First-principles data

At the r²SCAN level, tetragonal MoSi2 in #139 (C11b structure, in tension along [001], other stresses relaxed) (remark: past the first instability in r2SCAN) shows a lateral strain ε_lat parallel to [100] at 10% axial extension of -1.6 %, a lateral strain ε_lat parallel to [100] at 12.5% axial extension of -1.9 %, a lateral strain ε_lat parallel to [100] at 15% axial extension of -2.2 %, a lateral strain ε_lat parallel to [100] at 17.5% axial extension of -2.5 %, a lateral strain ε_lat parallel to [100] at 20% axial extension of -2.8 % and a lateral strain ε_lat parallel to [100] at 22.5% axial extension of -3.0 %.
According to r²SCAN, cubic W in #229 (under a constant hydrostatic pressure of 8 GPa, in tension along [111], other stresses relaxed, stress and strain counted from the hydrostatic state) has a lateral strain ε_lat parallel to [1-10] at 15% axial extension of -4.0 %, a lateral strain ε_lat parallel to [1-10] at 17.5% axial extension of -4.5 %, a lateral strain ε_lat parallel to [1-10] at 20% axial extension of -5.0 %, a lateral strain ε_lat parallel to [1-10] at 22.5% axial extension of -5.5 %, a lateral strain ε_lat parallel to [1-10] at 25% axial extension of -6.0 % and a lateral strain ε_lat parallel to [1-10] at 27.5% axial extension of -6.6 %.
According to r²SCAN, cubic Ta in #229 (in compression along [100], other stresses relaxed) has a transverse strain ε_[010] under an applied compressive strain of 6.2% of 2.9 %, a transverse strain ε_[010] under an applied compressive strain of 6.5% of 3.0 %, a transverse strain ε_[010] under an applied compressive strain of 7% of 3.4 %, a transverse strain ε_[010] under an applied compressive strain of 8% of 3.9 % and a transverse strain ε_[010] under an applied compressive strain of 10% of 5.1 %.
According to r²SCAN, an ordered substitutional alloy with B occupying 1/2 of the Al sites in AlN in #186 (wurtzite structure, neutral AlBN2 cell of symmetry P3m1, B fills whole (0001) planes, in tension along [0001], other stresses relaxed) has a lateral strain ε_lat parallel to [2-1-10] at 1% axial extension of -0.2 %, a lateral strain ε_lat parallel to [2-1-10] at 2.5% axial extension of -0.4 %, a lateral strain ε_lat parallel to [2-1-10] at 5% axial extension of -0.7 %, a lateral strain ε_lat parallel to [2-1-10] at 7.5% axial extension of -1.0 %, a lateral strain ε_lat parallel to [2-1-10] at 10% axial extension of -1.2 % and a lateral strain ε_lat parallel to [2-1-10] at 12.5% axial extension of -1.3 %.
At the r²SCAN level, CoSi2 in Fm-3m (fluorite-type structure, in tension along [111], other stresses relaxed) (remark: the structure may change to another form before the highest stress) shows a lateral strain ε_lat parallel to [1-10] at 22.5% axial extension of -5.0 %.
At the r²SCAN level, cubic Rh in #225 (in compression along [111], other stresses relaxed) (remark: run without spin, though a magnetic state lies lower at the highest stress; past the first instability in r2SCAN) shows a transverse strain ε_⊥ orthogonal to [1-10] and the load under an applied compressive strain of 12% of 4.6 %, a transverse strain ε_⊥ orthogonal to [1-10] and the load under an applied compressive strain of 14% of 6.1 %, a transverse strain ε_⊥ orthogonal to [1-10] and the load under an applied compressive strain of 15% of 7.2 %, a transverse strain ε_⊥ orthogonal to [1-10] and the load under an applied compressive strain of 15.5% of 7.7 %, a transverse strain ε_⊥ orthogonal to [1-10] and the load under an applied compressive strain of 16% of 8.3 % and a transverse strain ε_⊥ orthogonal to [1-10] and the load under an applied compressive strain of 16.5% of 8.9 %.
At the r²SCAN level, hexagonal Ru in #194 (in tension along [0001], other stresses relaxed) (remark: past the first instability in r2SCAN) shows a transverse strain ε_⊥ orthogonal to [2-1-10] and the load under an applied tensile strain of 7.5% of -1.4 %, a transverse strain ε_⊥ orthogonal to [2-1-10] and the load under an applied tensile strain of 10% of -1.7 %, a transverse strain ε_⊥ orthogonal to [2-1-10] and the load under an applied tensile strain of 12.5% of -2.0 %, a transverse strain ε_⊥ orthogonal to [2-1-10] and the load under an applied tensile strain of 15% of -2.4 %, a transverse strain ε_⊥ orthogonal to [2-1-10] and the load under an applied tensile strain of 17.5% of -2.8 % and a transverse strain ε_⊥ orthogonal to [2-1-10] and the load under an applied tensile strain of 20% of -3.2 %.
At the r²SCAN level, cubic InP in #216 (under a constant hydrostatic pressure of 8 GPa, in tension along [100], other stresses relaxed, stress and strain counted from the hydrostatic state) (remark: past the first instability in r2SCAN) shows a transverse strain ε_⊥ orthogonal to [010] and the load under an applied tensile strain of 20% of -6.6 %, a transverse strain ε_⊥ orthogonal to [010] and the load under an applied tensile strain of 22.5% of -7.1 %, a transverse strain ε_⊥ orthogonal to [010] and the load under an applied tensile strain of 25% of -7.7 %, a transverse strain ε_⊥ orthogonal to [010] and the load under an applied tensile strain of 27.5% of -8.3 %, a transverse strain ε_⊥ orthogonal to [010] and the load under an applied tensile strain of 30% of -9.1 % and a transverse strain ε_⊥ orthogonal to [010] and the load under an applied tensile strain of 32.5% of -10.1 %.
According to r²SCAN, cubic Si in #227 (under a constant hydrostatic pressure of 8 GPa, in tension along [111], other stresses relaxed, stress and strain counted from the hydrostatic state) has a transverse strain ε_⊥ orthogonal to [1-10] and the load under an applied tensile strain of 15% of -2.6 %, a transverse strain ε_⊥ orthogonal to [1-10] and the load under an applied tensile strain of 17.5% of -2.9 %, a transverse strain ε_⊥ orthogonal to [1-10] and the load under an applied tensile strain of 20% of -3.2 %, a transverse strain ε_⊥ orthogonal to [1-10] and the load under an applied tensile strain of 22.5% of -3.7 %, a transverse strain ε_⊥ orthogonal to [1-10] and the load under an applied tensile strain of 25% of -4.2 % and a transverse strain ε_⊥ orthogonal to [1-10] and the load under an applied tensile strain of 27.5% of -4.7 %.
According to r²SCAN, an ordered substitutional alloy with P occupying 1/8 of the As sites in GaAs in #216 (neutral Ga8As7P cell of symmetry F-43m, in tension along [111], other stresses relaxed) has a lateral strain ε_lat parallel to [1-10] at 15% axial extension of -1.3 % and a lateral strain ε_lat parallel to [1-10] at 17.5% axial extension of -1.3 %.
According to r²SCAN, hexagonal SiC in #186 (4H polytype, in compression along [10-10], other stresses relaxed) has a transverse strain ε_[-12-10] under an applied compressive strain of 19% of 10.7 % and a transverse strain ε_[-12-10] under an applied compressive strain of 20% of 12.2 %.
According to r²SCAN, cubic TiN in #225 (in tension along [221], other stresses relaxed) (remark: past the first instability in r2SCAN) has a lateral strain ε_lat parallel to [1-10] at 30% axial extension of -3.7 %, a lateral strain ε_lat parallel to [1-10] at 32.5% axial extension of -3.6 %, a lateral strain ε_lat parallel to [1-10] at 35% axial extension of -3.6 % and a lateral strain ε_lat parallel to [1-10] at 37.5% axial extension of -3.4 %.
According to r²SCAN, Ir in Fm-3m (in tension along [111], other stresses relaxed) has a lateral strain ε_lat parallel to [1-10] at 1% axial extension of -0.2 %, a lateral strain ε_lat parallel to [1-10] at 2.5% axial extension of -0.5 %, a lateral strain ε_lat parallel to [1-10] at 5% axial extension of -0.9 % and a lateral strain ε_lat parallel to [1-10] at 7.5% axial extension of -1.2 %.